DFT results

Crystal	Symmetry	Case	Functional	Remark	Result
MgNi3	P6_3/mmc, No. 194	-	DFT (LDA)	-	computed band-gap energy 0.0 eV
Al3Mn	Fmmm, No. 69	-	DFT (LDA)	-	average DOS within approximately ±0.4 eV of the Fermi level 0.554 states/eV per atom; spin polarisation near the Fermi level -25.24 %; highest spin magnetic moment among all atomic sites 1.656 μB
Ru2Ta(101) surface	I4_1/amd, No. 141	7.6-Å-thick slab	DFT (PBEsol)	-	average DOS within approximately ±0.2 eV of the Fermi level 1.123 states/eV per atom
AuHfIn	P-6m2, No. 187	Ni at the Au position, sublattice concentration 1/12	r²SCAN+rVV10	doubtful: the cells may differ in a second way, such as a distortion that only some of them made, so their differences needn't come from the stated change	average DOS within approximately ±0.4 eV of the Fermi level 0.467 states/eV per atom
HfO10Sc4Ti	Cm, No. 8	Cd at the Sc position (site 1 of 4), sublattice concentration 1/12	DFT (r2SCAN)	-	substitution energy E_sub 8.8 eV
In2Mg6N	P4/mmm, No. 123	neutral Ne interstitial, 36-atom supercell, elemental reference states	DFT (PBEsol)	-	E_form 2.6 eV
L12 GeNi3(311) surface	-	4.3-Å-thick slab	BEEF-vdW	-	average DOS within approximately ±0.2 eV of the Fermi level 1.021 states/eV per atom
LiAcSbH	P3m1	neutral Ac vacancy, 32-atom cell	DFT (r2SCAN)	-	mean radial displacement of the defect's first coordination shell (positive outward) 0.233 Å; largest displacement magnitude among host-lattice atoms 0.920 Å
Cl3Cu3H6O6Y	P-3m1, No. 164	-	DFT (r2SCAN)	not the ground state	highest spin magnetic moment among all atomic sites 0.712 μB
O2Zr3(10-11) surface	R-3c, No. 167	11.5-Å-thick slab	SevenNet-l3i5 (machine-learned potential)	-	surface energy 0.7 J/m^2
CoFe3Mn	Cmmm, No. 65	-	MEAM (force field)	without LO-TO splitting	highest phonon wavenumber at q = 0 (without LO–TO splitting) 296 cm-1
Al3AuRu2(110) surface	P4/mmm, No. 123	10.9-Å-thick slab	DFT (PBEsol)	-	surface energy 1.9 J/m^2
GaIn5Se6	P3m1, No. 156	neutral vacant In site (site 2 of 5), 36 atoms per supercell	HSE06+D3(BJ)	-	computed widest DOS gap near the Fermi level EF 0.337 eV; computed electronic gap between occupied and empty levels 0.000 eV
BaAu2Ga2	I4/mmm	neutral Ga vacancy, 25-atom cell, from the pure elements	DFT (PBEsol)	-	E_form 1.1 eV
AsBaCu(001) surface	P2_13, No. 198	9.9-Å-thick slab	DFT (LDA)	-	ionization potential (IP) 3.3 eV
Ga2GePd8	Immm, No. 71	-	DFT (r2SCAN)	-	cell length a 4.093 Å; unit-cell parameter b 7.044 Å; lattice constant c 11.46 Å; ρ_calc 10.69 g/cm3; avg. NN distance rNN 2.573 Å; minimum atomic pair distance r_min 2.548 Å
CoNb3S6	P6_322, No. 182	Sn at the Nb position (site 1 of 2), sublattice concentration 1/12	DFT (r2SCAN)	-	average distance from the dopant site to its 6 nearest neighbors 2.624 Å; change in average atomic volume 1.909 %
C2PSnTa4	-	(11-20)-cut slab, ~8 Å thick, indexed on the ordered crystal's axes, outermost Sn replaced by Si	DFT (r2SCAN)	-	average DOS within approximately ±0.2 eV of the Fermi level 0.508 states/eV per atom
Ge3Si5Sn8	Pm, No. 6	Bi at the Sn position (site 7 of 8), sublattice concentration 1/16	DFT (r2SCAN)	-	substitution energy E_sub 0.7 eV
MgYAgCu	F-43m	neutral Ag vacancy, 32-atom cell, from the pure elements	BLYP	doubtful: it includes the strain energy of another functional's geometry	E_form 0.5 eV
MgO6Sn4Zn	Pm, No. 6	-	DFT (PBEsol)	-	conduction-band effective mass 0.37 m_e
As5BGa2In2(010) surface	Cm, No. 8	5.9-Å-thick slab	hybrid DFT (HSE06)	-	ionization potential (IP) 5.3 eV
Cd3HgS3Se(010) surface	Cm, No. 8	8.4-Å-thick slab	DFT (r2SCAN)	-	surface energy 0.3 J/m^2
Hf2NbS8Zr	Pm, No. 6	2D slab, 2-layer	r²SCAN+D3(BJ)	-	work function 5.5 eV
Co4CuFePt6	Pmm2, No. 25	-	HISS	doubtful: the cell isn't fully relaxed	net magnetic moment μ 1.2 Bohr magnetons per atom
layered perovskite O4Sr2V(001) surface	-	18.9-Å-thick slab	DFT (r2SCAN)	-	work function 2.0 eV
MoNi2Si2	P4/mbm, No. 127	-	MACE-MPA-0 (machine-learned potential)	without LO-TO splitting	highest phonon wavenumber at q = 0 (without LO–TO splitting) 374 cm-1
L12 TaCo3	Pm-3m	Sn substituting for Ta, 1 in 8	hybrid DFT (HSE06)	-	average DOS within approximately ±0.4 eV of the Fermi level 0.301 states/eV per atom
PtRh2Ru(100) surface	I4/mmm, No. 139	9.5-Å-thick slab	DFT (r2SCAN)	-	avg. NN distance rNN 2.641 Å; geometric slab thickness excluding atomic radii 7.612 Å; minimum atomic pair distance r_min 2.606 Å
Al2As2Ga3N3	Cm, No. 8	-	PET-OMat-S (machine-learned potential)	-	ΔEf -0.4 eV per atom
As3SbY4	Cmmm, No. 65	Te at the Sb position, sublattice concentration 1/4	r²SCAN+SOC	-	average DOS within approximately ±0.4 eV of the Fermi level 0.119 states/eV per atom
Hf3Ir6ScY2	Immm, No. 71	-	DFT (LDA)	-	average DOS within approximately ±0.4 eV of the Fermi level 0.647 states/eV per atom